Calculated properties

Q: What does r²SCAN+rVV10 give for a surface O atom (bonded to 2 Al, and to Si of the adsorbate; 0.1 Å above the adsorbate-free surface's top heavy atom; one of 2 alike) beside the adsorbed product of the step O-H* + O-Si(SiCl3)Cl2* → (O)2Si(SiCl3)Cl* + HCl (earlier: Si2Cl6 binds at O-H and loses Cl as HCl; SiCl3 = trichlorosilyl) on hydroxylated α-Al₂O₃(0001) (15.3 bridging OH/nm²) (coverage 0.73 per nm²) (remark: the product may have lower forms)?
A: The minimum O–Al bond length is 1.82 angstrom, the longest O–Al bond length is 2.06 angstrom and the surface–adsorbate O–Si bond length is 1.61 angstrom.